First-principles data

the Bethe-Salpeter equation (on r2SCAN's bands, from G0W0's gap) run on monoclinic Ga₂Ge₂O₇ in #14 finished: calculated photon energy of the first bright exciton (counted from G0W0's gap) = 5.17 eV
r2SCAN meta-GGA run on tetragonal Be₄Pt₅Na in #123 finished: formation energy = -0.69 eV/atom
HSE06 hybrid DFT run on Ba4ZrO6 in R-3c finished: lattice thermal conductivity in its best direction at 300 K by the Boltzmann equation in HSE06 = 2.42 W/(m K)
r2SCAN, for the best-conducting or the mean polarisation run on NbSe5 in Cmcm (remark: above a zero of ε1 at 2.07 eV that is too damped to count) finished: energy of the lowest plasmon for the best-conducting or the mean polarisation = 7.55 eV